DFT results

Task: estimate the DFT (r2SCAN) result for the (101) surface of Mn₃O₅(OH) (space group Pnma).
Answer: valence band maximum below the vacuum level 5.90 eV